DFT results

Compound & Theory & Remark & Log10 of the high-pressure rate constant in s⁻¹ (200 °C) & Log10 of the high-pressure rate constant in s⁻¹ (300 °C) \\
\hline
gas-phase reaction AlMe2Et → AlHMe2 + C2H4 & transition-state theory on r2SCAN-D4//PBE0-D3(BJ) & not checked against measurements; the saddle lies below the separated products & -0.7 & 1.6 \\